{"compound": "orthorhombic CaHfO3", "space_group": "Pnma", "method": "HSE06 hybrid DFT", "computed minimum direct energy gap [eV]": 6.15}